Randomly placed Si vacancies in PtSi (space group Pnma) (12.0 per 100 lattice sites, or 24% of the Si sites) was studied in PBEsol (remark: the perfect host distorts too; a cell changed shape, which a film might not allow), where its electronic density of states at the Fermi energy, N(E_F) equals 0.32 states/(eV atom).
Randomly distributed substitutional Ge on Si sites in TiSi2 (space group Fddd) (4% of Si sites, equivalent to 2.9 per 100 total lattice sites) was studied in LDA on PBEsol geometries, where its electronic density of states at the Fermi energy, N(E_F) equals 0.39 states/(eV atom).
Within PBEsol on rescaled r2SCAN geometries, a free-standing 0.67 nm thick (110) film of Rh (space group Fm-3m) (5 atomic layers, with 9.8 O atoms/nm² adsorbed in an ordered layer on the top face) (remark: functionals differ widely on its moments) is found to have a Fermi-level DOS normalized per conductor atom of 1.80 states/(eV atom).
A free-standing 1.12 nm thick (101) film of CuAl2 (space group I4/mcm) (18 atomic layers, both faces Al-terminated and cut 0.34 Å above the next Cu layer) was studied in PBEsol on rescaled r2SCAN geometries (remark: partly reconstructed from the ideal cut), where its electronic density of states at the Fermi energy, N(E_F) equals 0.353 states/(eV atom).